Simulation summary

We ran GGA-PBEsol on BiCd₆Ba₂Sb (Amm2) and found that its volume is 28.5 Å³/atom.
We ran HSE on InAg₃La₂ (Cm) (remark: doubtful: it includes the strain energy of another functional's geometry) and found that its formation energy is -0.40 eV/atom.
We ran GGA-PBEsol on AlGaBP₃ (Imm2) (on the lattice of GaAlBAs3) (remark: without LO-TO splitting) and found that its highest zone-center phonon is 577 cm-1.
When InPdHf₂ (P4/mmm) (on the lattice of Hf2CuIn) is calculated with GGA-PBEsol, the resistivity times mean free path, ρλ (in the basal plane) is 10.98 10⁻¹⁶ Ω m² and the resistivity times mean free path, ρλ (along c) is 13.46 10⁻¹⁶ Ω m².
When Au₂PtLa (I4/mmm) is calculated with GGA-PBEsol, the volume is 19.9 Å³/atom.
We ran vdW-DF-cx on InAg₃Au₂ (P6̄m2) and found that its density of states within about 0.2 eV of the Fermi level is 0.251 states/eV per atom.
We ran GGA-PBEsol on Al₂InYN₄ (I4̄) (+4.5% biaxial strain in the (001) plane) (remark: without LO-TO splitting) and found that its highest zone-center phonon is 665 cm-1.
We ran SevenNet-l3i5 (machine-learned potential) on InGa3AlAs5 (R3m) and found that its shear modulus (Hill average) is 27.97 GPa, its Young's modulus (Hill average) is 72.14 GPa, its elastic constant C11 is 97.87 GPa, its elastic constant C12 is 37.68 GPa, its elastic constant C13 is 34.86 GPa and its elastic constant C33 is 103.6 GPa.
When Zr2CSb (P63/mmc) is calculated with CHGNet 0.3.0 (machine-learned potential), the lowest optical phonon at the zone centre (negative if imaginary) is 23.94 cm⁻¹.
We ran PET-MAD-S 1.6 (machine-learned potential) on Be₂HgMgTe₄ (P3m1) and found that its bulk modulus is 44 GPa.
We ran OFR2 on Ga₃PtPd₂Mg₃ (P6̄2m) and found that its density of states within about 0.2 eV of the Fermi level is 0.402 states/eV per atom.
When InB₄PSb₄ (I4̄) is calculated with PBEsol+D3(BJ), the computed smallest direct gap is 1.181 eV.
We ran r²SCAN on Fe₃Rh₂ (I4/mmm) and found that its lowest optical phonon at the zone centre (negative if imaginary) is 122.8 cm⁻¹.
We ran r²SCAN on GaIn₂Sc₄N₇ (R3m) and found that its formation energy is -1.23 eV/atom.
When MgZr6Sn (P-6m2) is calculated with PET-OMAD-S (machine-learned potential), the lowest optical phonon at the zone centre (negative if imaginary) is 84.62 cm⁻¹.
When PtTi₂SSe₅ (P3m1) (at 4 GPa) is calculated with r2SCAN+rVV10, the lowest optical phonon at the zone centre (negative if imaginary) is 37.45 cm⁻¹.
We ran HSE on CaSn2Te3 (P-3m1) and found that its computed band gap is 0.97 eV.
We ran GGA-PBEsol on GaTi₂Sb₃ (P4̄m2) and found that its elastic constant C33 is 206.5 GPa, its elastic constant C44 is 72.67 GPa, its Drude plasma energy (mean over directions) is 3.492 eV, its Drude plasma energy (in the basal plane) is 4.101 eV, its Drude plasma energy (along c) is 1.714 eV and its resistivity times mean free path, ρλ (mean over directions) is 20.27 10⁻¹⁶ Ω m².
We ran HSE on Cs4Ca2TeS3 (Cm) and found that its computed band gap is 3.21 eV.
We ran GGA-PBEsol on GaAuMg₂Sr (I4mm) and found that its lowest optical phonon at the zone centre (negative if imaginary) is 76.41 cm⁻¹, its resistivity from phonons at 300 K (in the basal plane) is 17.01 μΩ cm, its resistivity from phonons at 300 K (along c) is 13.52 μΩ cm, its electron-phonon coupling constant λ is 0.430 and its electrons' mean free path at 300 K is 7.513 nm.
We ran GGA-PBEsol on Mg2C (Fm-3m) (+3% biaxial strain in the (001) plane, other dimensions held) and found that its energy relative to the unstrained cell is 18.51 meV/atom and its mean in-plane stress, positive in tension is 7.503 GPa.
We ran r2SCAN+rVV10 on Ag₃CuTl₄S₄ (I4̄2m) and found that its formation energy is -0.31 eV/atom.
When AuIn₄Sb₅ (I4̄) is calculated with HSE, the density of states within about 0.2 eV of the Fermi level is 0.279 states/eV per atom.
When BaRh2Sn2 (I4/mmm) is calculated with HSE, the formation energy is -0.75 eV/atom.